First-principles data

r2SCAN run on tetragonal AuCu3KTe2 (0 0 1) surface (P4/nmm, tetragonal) finished: surface energy = 0.3 J/m²
r2SCAN run on hexagonal ordered Hf0.5Zr0.5 (11-22) surface (P-6m2, hexagonal) finished: surface energy = 2.0 J/m²
r2SCAN+rVV10 run on Na6LiSc14As7S14 (R-3), (11-26) surface finished: surface energy = 0.8 J/m²
r2SCAN run on monoclinic CFe17Tb2 (1 1 1) surface (C2/m, monoclinic) finished: surface energy = 2.1 J/m²
PBEsol run on cubic AlCoRuTi (3 3 1) surface (F-43m, cubic), spin polarization neglected finished: surface energy = 3.0 J/m²
r2SCAN+rVV10 run on SC16 GaAs (Pa-3), (201) surface finished: surface energy = 0.9 J/m²; vs experiment: GaAs (zinc-blende, F-43m): surface energy = 0.86 J/m² ((110) face)
r2SCAN run on orthorhombic O5TiY2 (1 1 0) surface (Pnma, orthorhombic) finished: surface energy = 1.1 J/m²
PBEsol run on rhombohedral Rh3Ru (10-11) surface (R-3m, rhombohedral) finished: surface energy = 2.8 J/m²
r2SCAN run on monoclinic O11Ta2TiTl2W (0 0 1) surface (C2/c, monoclinic) finished: surface energy = 0.6 J/m²
r2SCAN run on monoclinic Be2S5Zn3 (1 1 0) surface (Cm, monoclinic) finished: surface energy = 0.7 J/m²
r2SCAN run on Y2Th2N3 (R-3m), (01-15) surface finished: surface energy = 1.2 J/m²
r2SCAN run on trigonal Sb2SrZn2 (01-12) surface (P-3m1, trigonal) finished: surface energy = 0.5 J/m²
r2SCAN+rVV10 run on trigonal As2Cl2Zn (0001) surface (P-3m1, trigonal) finished: surface energy = 0.1 J/m²
r2SCAN run on HfTa2As2Se (P-6m2), (10-13) surface finished: surface energy = 1.6 J/m²
r2SCAN+rVV10 run on orthorhombic AlBi2Cs2 (1 0 0) surface (Pnma, orthorhombic) finished: surface energy = 0.3 J/m²
r2SCAN run on triclinic K4S2SeZn (0 1 0) surface (P-1, triclinic) finished: surface energy = 0.2 J/m²